r2SCAN+rVV10 shifted to the HSE06 gap gives CaLi2Rb2Br6 in C2/m a static index of refraction (electronic only) of 1.66, a high-frequency dielectric constant ε∞ of 2.74, a refractive index at 589 nm of 1.68, a zero-frequency electronic birefringence Δn(0) of 0.012, a birefringence value (Δn) at λ = 589 nm of 0.012 and an Abbe value of 36.
r2SCAN shifted to the HSE06 gap gives HgCrSe2O8 in C2/m a static index of refraction (electronic only) of 2.10, a high-frequency dielectric constant ε∞ of 4.41, a refractive index at 589 nm of 1.97, a zero-frequency electronic birefringence Δn(0) of 0.158, a birefringence value (Δn) at λ = 589 nm of 0.688 and an energy at which direct absorption first reaches 1 per micrometre of 1.50 eV.
r2SCAN shifted to the HSE06 gap gives Na4Cu(P3O9)2·4H2O in P-1 a static index of refraction (electronic only) of 1.50, a high-frequency dielectric constant ε∞ of 2.24, a refractive index at 589 nm of 1.50, a zero-frequency electronic birefringence Δn(0) of 0.026, a birefringence value (Δn) at λ = 589 nm of 0.027 and an Abbe value of 98.
r2SCAN+rVV10 shifted to the HSE06 gap gives AcSmNa2Te4 in P2/m a static index of refraction (electronic only) of 2.56, a high-frequency dielectric constant ε∞ of 6.56, a refractive index at 589 nm of 2.88, a zero-frequency electronic birefringence Δn(0) of 0.132, a birefringence value (Δn) at λ = 589 nm of 0.222 and an energy at which direct absorption first reaches 1 per micrometre of 2.70 eV.
r2SCAN+rVV10 shifted to the HSE06 gap predicts that Y2TbTl3Te6 in C2/m has a static index of refraction (electronic only) of 2.99, a high-frequency dielectric constant ε∞ of 8.95, a refractive index at 589 nm of 3.48, a zero-frequency electronic birefringence Δn(0) of 0.076, a birefringence value (Δn) at λ = 589 nm of 0.084 and an energy at which direct absorption first reaches 1 per micrometre of 2.36 eV.
r2SCAN+rVV10 shifted to the HSE06 gap gives C17H18ClNO in P-1 a static index of refraction (electronic only) of 1.74, a high-frequency dielectric constant ε∞ of 3.01, a refractive index at 589 nm of 1.78, a zero-frequency electronic birefringence Δn(0) of 0.261, a birefringence value (Δn) at λ = 589 nm of 0.300 and an Abbe value of 25.
r2SCAN+rVV10 shifted to the HSE06 gap gives Al(NO3)3·6H2O in C2/c a static index of refraction (electronic only) of 1.55, a high-frequency dielectric constant ε∞ of 2.39, a refractive index at 589 nm of 1.56, a zero-frequency electronic birefringence Δn(0) of 0.092, a birefringence value (Δn) at λ = 589 nm of 0.098 and an Abbe value of 49.
r2SCAN shifted to the HSE06 gap gives VO5As in Cc a static index of refraction (electronic only) of 2.06, a high-frequency dielectric constant ε∞ of 4.25, a refractive index at 589 nm of 2.14, a zero-frequency electronic birefringence Δn(0) of 0.071, a birefringence value (Δn) at λ = 589 nm of 0.072 and an Abbe value of 18.